First-principles data

compound	symmetry	method	magnetic moment [μB/atom]
α-BiB3O6	C2	HSEsol	0.0
tetragonal LiRh₂Th	P4/mmm	r²SCAN	0.0
Mg3MnTe4	P-43m	r²SCAN	0.0
trigonal BaMgO₈Si₂Sr₂	P3̄m1	r2SCAN+rVV10	0.0
tetragonal Cl₄SeTl₂	P4/mmm	HSEsol	0.0
Sc8InSe4	I4/m	r²SCAN	0.0
monoclinic As₂Ga₂Sr	P2/m	r2SCAN+rVV10	0.0
tetragonal Ni₂Si₂Zr	I4/mmm	r²SCAN	0.0